Calculated properties

Zn2Pd3Ti4 in P-3m1; r2SCAN; colour CIELAB (L*): 77; colour CIELAB (a*): 3; colour CIELAB (b*): 3; colour CIELAB (C*): 4
Nb14TiHf in Cmmm; r2SCAN; states at Fermi level with spin-orbit coupling: 1.46 per eV per atom; cohesive energy with spin-orbit coupling: 6.20 eV/atom
U3MnLi4Se8 in R-3m; r2SCAN; sizes of spin moments (with spin-orbit coupling, Mn): 4.48 μB; sizes of spin moments (with spin-orbit coupling, U): 2.28 μB; net spin moment (with spin-orbit coupling): 2.68 μB per formula unit
MnMgCaCl6 in P42nm; r2SCAN+U; quadrupole coupling size (Mg): 2.05 MHz; highest NQR line (Mg): 0.574 MHz; field gradient Vzz (Mn): 1.06 ×10²¹ V/m²; field gradient's asymmetry (Mn): 0.84; quadrupole coupling size (Mn): 8.44 MHz; highest NQR line (Mn): 2.29 MHz
Na2CaZrSe4 in P2/m; r2SCAN+rVV10; formation energy: -1.72 eV per atom
CoTiAs in Pnma; r2SCAN; plasma frequency: 0.95 eV; rms Fermi velocity: 1.70 ×10⁵ m/s; resistivity times mean free path: 103 ×10⁻¹⁶ Ω m²; lowest plasma frequency: 0.84 eV; highest plasma frequency: 1.06 eV; resistivity times mean free path along best axis: 86.0 ×10⁻¹⁶ Ω m²
CsZnGaAs2 in C2/m; r2SCAN+rVV10; electron mass (along b): 0.15 m_e; electron mass (along a): 0.33 m_e; electron mass (normal to the ab plane): 1.7 m_e
Sn4Pt2Ir in R-3m; r2SCAN; electrons per atom (filled shells, Ir 5d): 8.2; band centre from the Fermi level (filled shells, Ir 5d): -2.62 eV; electrons per atom (filled shells, Pt 5d): 9.0; band centre from the Fermi level (filled shells, Pt 5d): -3.89 eV; electrons per atom (filled shells, Sn 5s): 1.5; band centre from the Fermi level (filled shells, Sn 5s): -7.65 eV